Computed values

* rutile-phase TiO2 containing 2 Bi in place of Ti and 1 vacant O site per 12 formula units, lowest arrangement found, stress-free, space group P1, the ideal rutile cell's axes a ≤ b: LDA (remark: not checked against measurements; the rutile cell is partly reconstructed; the rutile cell can't hold a distortion that may lower it) lattice parameter a 4.542 angstrom, b-axis lattice constant 4.623 angstrom, c-axis length 3.116 angstrom, V_cell/Z 32.51 Å³, maximum deviation from 90° of the angles between lattice vectors 4.3 deg